Computed values

L1₁-ordered CuPt
functional: r2SCAN
εd of occupied Cu states: -2.35 eV